| compound | system | theory | remark | result |
|---|---|---|---|---|
| [Co(C2H8N2)2(H2O)2]2+ (solvent: water) | octahedral, quartet, ligand bound by 4 amine N; ligand, in any protonation state: ethylenediamine | ωB97M-V/SMD//B3LYP-D4 with 12 explicit outer waters | - | total intrinsic atomic orbital charge on the outer waters 0.23 e |
| amorphous InGaZnO4 (cooled at 270 K/ps) | O atom (bonded to 2 In and 1 Ga; to 3 In and 1 Ga without the defect; 2.78 Å from the defect) at interstitial H (charge +1; as a hydroxyl; nearest metals Ga at 2.4 Å, Ga at 2.6 Å, In at 2.7 Å, In at 2.8 Å and Ga at 2.9 Å) | r2SCAN meta-GGA | not checked against measurements; a learned potential made the glass; without the cell's charged background, about 0.2 eV higher per unit of positive charge; with the core hole its sign may differ | initial-state O 1s binding-energy shift (relative to its element's mean in the defect-free film) 0.11 eV; initial-state O 1s binding-energy shift (relative to the same atom without the defect) 0.13 eV |
| gaseous CoF4⁺ | septet, cation of: cobalt tetrafluoride | B2GP-PLYP-D3(BJ)//ωB97X-D3(BJ) | the quintet is spin-contaminated, so the true gap may differ much; a ground state's spin is unsure | electronic energy of the quintet relative to the septet -0.93 eV |
| amorphous oxide with a metal composition of In:Ga:Zn = 5:1:6 | Zn atom (bonded to 4 O; 3.78 Å from the defect) at an O vacancy (charge +2; the missing O was bonded to 1 In and 3 Zn; nearest metals Zn at 1.8 Å, Zn at 2.4 Å, Zn at 2.5 Å, Zn at 2.9 Å and In at 3.2 Å) | r2SCAN meta-GGA | such values missed their lab check; a learned potential made the glass | quadrupole coupling C_Q of ⁶⁷Zn 23.7 MHz; field-gradient asymmetry η 0.83 |